Crystal & Case & Theory & Remark & ΔE_TS (vs. separated reactants) [eV] \\
\hline
amorphous SiO2 with 4.1 OH per nm² & reaction [C4H9O3P]H* + HfI4 → [C4H9O3P]HfI3* + HI at a full inhibitor layer of butylphosphonic acid (bound by BuPO3H2 + OH* → PC4H10O3* + H2O; 3.4 per nm²), less one molecule per cell,, 1.45 nm² cell & ωB97M-V//r2SCAN+rVV10 & not checked against measurements; from a constrained structure, not a true saddle; one patch of a glass that a learned potential made; the products lie above the transition state; the slab has a lower form & -2.02 \\